First-principles data

[DFT (LDA)] tetragonal AsCu3S4, tin-on-arsenic substitution, 1 in 4 (remark: doubtful: it includes the strain energy of another functional's geometry): substitution energy = -1.03 eV
[MACE-MPA-0 (machine-learned potential)] BPt2 (P63/mmc, No. 194), antimony-on-platinum substitution, 1 in 16: substitution energy = 1.06 eV